Computed values

With r2SCAN, we obtain for neutral boron at an interstitial site in monoclinic tantalum molybdenum ruthenium germanide TaMo2RuGe8 (space group Pm) (cell size N_atoms = 24) a maximum host-atom displacement Δr_max of 0.249 Å. Calculations on a neutral vacancy on the fluorine sublattice in trigonal sodium magnesium copper fluoride NaMgCuF6 (space group P312) (cell size N_atoms = 27) with r2SCAN yield a maximum host-atom displacement Δr_max of 0.333 Å. With r2SCAN, we obtain for a neutral native gallium interstitial in trigonal indium gallium aluminum antimonide In2GaAl3Sb6 (space group P3m1) (cell size N_atoms = 36) a maximum host-atom displacement Δr_max of 0.161 Å. Calculations on a neutral native nitrogen interstitial in hexagonal Zr4AsN2S (space group P-6m2) (cell size N_atoms = 32) with r2SCAN yield a maximum host-atom displacement Δr_max of 0.174 Å.